Computed values

crystal & symmetry & system & functional & remark & result \\
\hline
amorphous InGaZnO_x (In/Ga/Zn molar ratio 1/1/4) & - & O atom (bonded to 1 In, 1 Ga and 2 Zn; 3.48 Å from the defect) at interstitial H (charge -1; as a hydroxyl; nearest metals Zn at 2.5 Å, Zn at 2.5 Å, Zn at 2.5 Å, Zn at 2.6 Å and Zn at 3.1 Å) & DFT (r2SCAN) & not checked against measurements; a learned potential made the glass; metals trap two of the electrons, and in HSE06 such forms are almost never as stable as charge +1; without the cell's charged background, about 0.2 eV higher per unit of positive charge; with the core hole its sign may differ & O 1s BE shift (initial state only) vs. mean O BE of the defect-free film 0.21 eV; initial-state chemical shift of the O 1s XPS binding energy from the same atom's defect-free value -0.53 eV \\
model native oxide of Mo: a-MoO$_3$, 4.1 OH nm⁻² & - & reaction O-H* + HfCl4 → O-HfCl3* + HCl at a full inhibitor layer of aniline (bound by aniline + OH* → C6H6N* + H2O; 2.7 per nm²), slab cell with a surface area of 1.46 nm² & rev-vdW-DF2//r2SCAN+rVV10 & not checked against measurements; a structure isn't fully relaxed; one patch of a glass that a learned potential made & reaction energy from the separated reactants to the separated products -0.60 eV \\
diamond(100)-(2×1), with one H on each dimer atom & - & - & PBEsol ΔSCF on r2SCAN+rVV10 geometries & - & C 1s core ionization energy at an interior site around 3 Å deep (from the vacuum level, calibrated to one experimental peak) 288.48 eV \\
amorphous In-Zn-O with In:Zn = 1:3 & - & O atom (bonded to 1 In and 3 Zn; 3.23 Å from the defect) at an O vacancy (charge 0; the missing O was bonded to 1 In and 3 Zn; nearest metals Zn at 1.7 Å, In at 1.9 Å, Zn at 2.1 Å, Zn at 2.4 Å and Zn at 3.2 Å) & DFT (r2SCAN) & such values missed their lab check; a learned potential made the glass; it may ionize in a larger cell; the sign means little, as η is near 1 & ¹⁷O C_Q 1.63 MHz; quadrupole asymmetry parameter η 0.95 \\
aqueous [Pt(C$_6$H$_5$N$_3$)(H$_2$O)$_3$]²⁺ ion & - & square planar, singlet, ligand bound by 1 ring N, protonated at ring N; ligand, in any protonation state: benzotriazole & B3LYP-D4/C-PCM with no outer waters & - & oxygen–hydrogen bond length for the most positive hydrogen 0.976 Å; zero-point energy 490.7 kJ/mol; platinum coordination number (CN) 4 \\
low-density a-InGaZnO$_4$ (ρ = 5.53 g/cm³) & - & O atom (bonded to 1 In and 2 Zn; 3.62 Å from the defect) at interstitial H (charge +1; as a hydroxyl; nearest metals Zn at 2.4 Å, Zn at 2.5 Å, Zn at 2.7 Å, In at 3.1 Å and Ga at 3.4 Å) & DFT (r2SCAN) & not checked against measurements; a learned potential made the glass; includes a lasting rearrangement of the glass; without the cell's charged background, about 0.2 eV higher per unit of positive charge; with the core hole its sign may differ & O 1s BE shift (initial state only) vs. mean O BE of the defect-free film -0.23 eV; initial-state chemical shift of the O 1s XPS binding energy from the same atom's defect-free value -0.09 eV \\
Pb$_3$InZr$_5$ & P6$_3$/mcm & r2SCAN lattice parameters and atomic positions & HSE06 + Boltzmann transport with a constant mean free path & not checked against measurements & transverse ordinary magnetoresistance Δρ/ρ$_0$ (three-axis mean, B × mean free path = 100 T·nm) 4.0 %; transverse ordinary magnetoresistance Δρ/ρ$_0$ (three-axis mean, B × mean free path = 1000 T·nm) 68 %; orbital Δρ$_∥$/ρ$_0$ averaged over three axes at Bℓ = 100 T·nm 1.7 %; orbital Δρ$_∥$/ρ$_0$ averaged over three axes at Bℓ = 1000 T·nm 21 % \\
H:Si$_{0.5}$Ge$_{0.5}$(100)-(2×1) with both atoms of every dimer singly H-terminated & - & surface Si atom (bonded to H and Si, and to 2 O of the adsorbate; 0.4 Å above the adsorbate-free surface's top heavy atom) beside reacted O3 (split into O (on Si) and O2 (on Ge and Si)), areal coverage of 0.82 per square nanometer & r2SCAN on r2SCAN+rVV10 geometries & one random arrangement of the alloy; other products may be lower & atoms-in-molecules (AIM) charge on Si in the ground state 2.24 e; Q$_{Bader}$ of Si (final state, incl. core-hole charge) 1.65 e \\